First-principles data

Q: What does PBE give for CoNaS2 in I-42d?
A: The largest atomic moment is 0.83 μB, the magnetisation is 0.00 T, the size of the spin polarisation at Fermi level is 0.0 % and the lead of parallel spins over the best other order is -13 meV per magnetic atom.

Task: estimate the r²SCAN+rVV10 result for In4Sb3P in Pmm2.
Answer: density 5.52 g/cm³, energy above competing phases 25 meV/atom and cohesive energy 3.03 eV/atom

Q: What does r²SCAN give for NbInO3 in Fd-3m?
A: The magnetic moment is 0.00 μB/atom.

Task: estimate the r²SCAN result for Co4Fe9Si3 in P-43m.
Answer: magnetic moment 1.59 μB/atom